DFT results

compound	symmetry	system	functional	remark	result
HfTe	P$\bar{6}$m2, no. 187	-	PBEsol	-	near-Fermi-level density of states (DOS, window half-width ≈ 0.4 eV) 0.189 states/eV per atom
V$_{7}$Ge (1 0 0) surface	I4/mmm, no. 139	4.2 Å thick	PET-MAD-S 1.6 (machine-learned potential)	-	γ$_{surf}$ 2.49 J/m²
PdTl2Br2Cl4	I4/mmm	-	DD-r2SCANH	-	calculated largest energy gap near the Fermi level 1.646 eV; calculated energy of the lowest unoccupied state relative to the highest occupied state 1.646 eV
Po$_{3}$Bi$_{2}$	R$\bar{3}$m, no. 166	two-dimensional structure, 1L	r2SCAN+D3(BJ)	-	ionisation energy 5.06 eV
RhZn$_{2}$Al$_{6}$	P31m, no. 157	neutral Al vacancy defect (Vac$_\text{Al}$) (4-fold site), 27-atom simulation cell	r²SCAN	-	average nearest-neighbor outward relaxation at the defect site 0.033 Å; largest displacement of a host atom 0.130 Å
NiI$_{3}$	R$\bar{3}$, no. 148	-	rVV10	doubtful: the cells may differ in a second way, such as a distortion that only some of them made, so their differences needn't come from the stated change	near-Fermi-level density of states (DOS, window half-width ≈ 0.2 eV) 0.866 states/eV per atom
Hf$_{2}$TaMoSi$_{2}$	Pmc2$_{1}$, no. 26	Nb on the Ta site (Nb$_\text{Ta}$), 1 in every 4 substituted	MS-B86bl	-	near-Fermi-level density of states (DOS, window half-width ≈ 0.4 eV) 0.300 states/eV per atom
KH2N	P21212	(010) surface, 10.5 Å film	TASK	doubtful: the result may have an error that comes from the set-up or the analysis	calculated lowest direct bandgap 2.889 eV
NbCo	Pnma	(001) surface, 5.0 Å film	r²SCAN	-	calculated energy band gap 0.00 eV
ScNi$_{2}$Al$_{2}$	P4/nmm, no. 129	Lu on the Sc site (Lu$_\text{Sc}$), 1 in every 8 substituted	PBEsol	-	near-Fermi-level density of states (DOS, window half-width ≈ 0.4 eV) 0.667 states/eV per atom
BaIr$_{2}$B$_{2}$	I4/mmm, no. 139	neutral C at an interstitial site (C$_\text{i}$), 25-atom simulation cell	PBEsol	-	near-Fermi-level density of states (DOS, window half-width ≈ 0.4 eV) 0.323 states/eV per atom
BeHg$_{4}$Te$_{5}$ (0 1 0) surface	Cm, no. 8	8.9 Å thick	r2SCAN+D4	doubtful: it includes the strain energy of another functional's geometry	γ$_{surf}$ 0.23 J/m²